First-principles data

crystal & space group & system & theory & remark & result \\
\hline
K$_{2}$HgIn$_{2}$I$_{6}$ & P$\bar{1}$, no. 2 & - & r2SCAN+rVV10 & - & field gradient Vzz (Hg) -74.3 ×10²¹ V/m²; field gradient's asymmetry (Hg) 0.38 \\
Sr6IrZn2 & P21/c & - & r2SCAN & - & field gradient Vzz (Ir) 3.47 ×10²¹ V/m²; field gradient's asymmetry (Ir) 0.51; quadrupole coupling size (Ir) 68.5 MHz; highest NQR line (Ir) 35.7 MHz; field gradient Vzz (Zn) -2.27 ×10²¹ V/m²; field gradient's asymmetry (Zn) 0.80 \\
GaSb(100)/ZnSnSb$_{2}$(100) interface, lattice match 3 & - & - & r2SCAN+rVV10 with dielectric-dependent hybrid r2SCAN band edges & not checked against measurements & valence offset (film less substrate) -0.07 eV; conduction offset (film less substrate) 0.18 eV \\
VMoCoPt & Pmmm, no. 47 & - & r2SCAN+SOC & - & orbital moments (spins along c, Co) 0.025 μB \\
LaIrAl$_{4}$ & Cmcm, no. 63 & - & r2SCAN & - & field gradient Vzz (Ir) 9.01 ×10²¹ V/m²; field gradient's asymmetry (Ir) 0.39 \\
AuLa$_{5}$Te$_{4}$ & No. 87 & - & r2SCAN+rVV10 & - & field gradient Vzz (Au) -22.5 ×10²¹ V/m²; field gradient's asymmetry (Au) 0.00; quadrupole coupling size (Au) 298 MHz; highest NQR line (Au) 149 MHz \\
Au$_{4}$Bi$_{3}$Sb & Pm$\bar{3}$m, no. 221 & - & r2SCAN+rVV10 & - & formation energy with spin-orbit coupling 0.069 eV/atom \\
MoSiP$_{3}$O$_{11}$ & R$\bar{3}$c, no. 167 & - & r2SCAN+SOC & - & orbital moments (spins along c, Mo) -0.066 μB; orbital moments (spins along a, Mo) -0.070 μB \\
Pt$_{2}$ZrAl & P6$_{3}$/mmc, no. 194 & - & r2SCAN & - & field gradient Vzz (Pt) -10.8 ×10²¹ V/m²; field gradient's asymmetry (Pt) 0.00 \\
Ti$_{4}$CoRh & P4/mmm, no. 123 & - & r2SCAN & - & electrons outside the atoms per formula unit 0.37 \\
C$_{12}$H$_{10}$Br$_{4}$Hg$_{2}$N$_{4}$ & P$\bar{1}$, no. 2 & p-type transport & HSE06+SOC & - & Seebeck coefficient at 600 K (doping 1e+18 per cm³) 749 μV/K; Seebeck coefficient at 600 K (doping 1e+19 per cm³) 551 μV/K; Seebeck coefficient at 600 K (doping 1e+20 per cm³) 353 μV/K; Seebeck coefficient at 600 K (doping 1e+21 per cm³) 159 μV/K \\
monoclinic hafnium dioxide & P2$_{1}$/c, no. 14 & O–Nb defect pair (O$_\text{i}$–Nb$_\text{Hf}$) & HSE06 & the host may rearrange around Nb_Hf–O_i(-3) & transition level above valence band (-2/-3) 4.79 eV; transition level below conduction band (-2/-3) 0.93 eV \\
MnRhPdPt & Pmmm, no. 47 & - & r2SCAN+SOC & - & magnetic anisotropy constant 2.63 MJ/m³; magnetic anisotropy energy 0.95 meV per magnetic atom \\
ordered Ba$_{0.2}$Sr$_{0.8}$Te & I4/mmm, no. 139 & - & HSE06+SOC & - & undoped carriers of each sign (900 K) 1.8e+14 per cm³ \\
SrMg$_{2}$N$_{2}$(10$\bar{1}$1) deposited on SiO$_{2}$(001) (P4$_{1}$2$_{1}$2) & - & - & r2SCAN+rVV10 & - & work of separation 1.83 J/m²; interface dipole -3.76 eV \\
Cu$_{2}$FeScO$_{4}$ & P$\bar{3}$m1, no. 164 & - & r2SCAN+SOC & - & orbital moments (spins along [0.08 0.15 1], Fe) 0.025 μB; orbital moments (spins along [0.50 1 −0.01], Fe) 0.018 μB \\